Calculations on an O atom (bonded to 1 In, 1 Ga and 1 Zn; 2.42 Å from the defect) at interstitial H (charge -1; as a hydroxyl; nearest metals Zn at 2.5 Å, In at 2.5 Å, In at 2.7 Å, Zn at 2.7 Å and Zn at 2.8 Å) in amorphous InGaZnO4 (cooled at 270 K/ps) with r²SCAN (remark: not checked against measurements; a learned potential made the glass; the structure isn't a minimum in HSE06; it may ionize in a larger cell; metals trap two of the electrons, and in HSE06 such forms are almost never as stable as charge +1; includes a lasting rearrangement of the glass; without the cell's charged background, about 0.2 eV higher per unit of positive charge; with the core hole its sign may differ) yield a ΔE<sub>B</sub>(O 1s, initial state) with respect to the pristine-film O average of -0.50 eV and a change in the atom's initial-state O 1s binding energy on introducing the defect of -0.09 eV.